Computed values

Task: estimate the PBEsol result for Nb4CuSn (I422).
Answer: bulk modulus 177 GPa

Task: estimate the SevenNet-0 (machine-learned potential) result for the aluminum gallium titanium oxide Al3GaTiO8 (Cm).
Answer: bulk modulus 155 GPa

Task: estimate the MACE-MPA-0 (machine-learned potential) result for Mg2ZnSn3O6 (Fmm2).
Answer: bulk modulus 77 GPa

Task: estimate the PBEsol result for intermetallic CaPd3Au2 (P6/mmm).
Answer: bulk modulus 131 GPa

Task: estimate the PBEsol result for the gallium aluminum nitride GaAl2N3 (Immm).
Answer: bulk modulus 253 GPa

Q: What does PBEsol give for intermetallic BaAuInGa2 (Imm2)?
A: The bulk modulus is 60 GPa.

Task: estimate the MACE-MPA-0 (machine-learned potential) result for Ir2InPb (P4/mmm).
Answer: bulk modulus 149 GPa

Q: What does PET-OMAD-S+D3(BJ) (machine-learned potential) give for Ca5As5P3 (Cm)?
A: The bulk modulus is 56 GPa.

Q: What does PBEsol give for the barium platinum telluride BaPtTe (I41md)?
A: The bulk modulus is 69 GPa.

Q: What does PET-OMat-S (machine-learned potential) give for wurtzite-stannite Ag2ZnSiS4?
A: The bulk modulus is 59 GPa.

Q: What does LDA give for PoSe2 (C2/m) (remark: doubtful: it relaxed to a cell whose proportions differ from the given one's by over 8%)?
A: The bulk modulus is 46 GPa.

Task: estimate the MACE-MPA-0 (machine-learned potential) result for Ti2SiO (R3m) (remark: doubtful: it relaxed to a cell whose proportions differ from the given one's by over 8%).
Answer: bulk modulus 181 GPa

Q: What does PET-OMAD-S (machine-learned potential) give for intermetallic TiTaMo2 (F-43m)?
A: The bulk modulus is 196 GPa.

Q: What does PET-OMat-S (machine-learned potential) give for the tungsten niobium carbide W3NbC4 (P-6m2)?
A: The bulk modulus is 348 GPa.

Q: What does PBEsol give for the yttrium indium nitride YInN2 (P3m1)?
A: The bulk modulus is 113 GPa.

Task: estimate the PBEsol result for the indium bismuth tantalum oxide In3BiTa4O16 (P1).
Answer: bulk modulus 152 GPa

Q: What does PET-MAD-S 1.6 (machine-learned potential) give for intermetallic Ti2GaAl3 (R-3m)?
A: The bulk modulus is 107 GPa.

Q: What does rVV10 give for ZnSb2S (R3m)?
A: The bulk modulus is 33 GPa.

Q: What does SG4 give for In6P3AsSb2 (P3m1)?
A: The bulk modulus is 55 GPa.

Q: What does PET-MAD-S 1.6 (machine-learned potential) give for the copper scandium telluride CuScTe2 (I-42d)?
A: The bulk modulus is 48 GPa.

Task: estimate the PBEsol result for KNaCdTe2 (I-4m2).
Answer: bulk modulus 19 GPa

Q: What does PBEsol give for the barium strontium calcium arsenide BaSrCaAs2 (Cmc21)?
A: The bulk modulus is 32 GPa.

Q: What does PBEsol give for Nb2AsP (Pc)?
A: The bulk modulus is 190 GPa.

Task: estimate the PET-MAD-S 1.6 (machine-learned potential) result for Sn2Ge5Pb (R3m).
Answer: bulk modulus 49 GPa